When an unsupported 5-cation-layer ZrO₂ (111) slab cleaved from the monoclinic P21/c phase (with 1 adsorbed H₂O per face in a 49 Å² surface unit cell) is calculated with r²SCAN on r²SCAN+rVV10 geometries (remark: the same calculation in r2SCAN+rVV10 missed its lab check), the surface energy (mean of both faces, relative to the crystal and free H2O at 0 K) is 0.82 J/m² and the energy change from the bare film (per H2O taken up, negative if favorable) is -1.591 eV.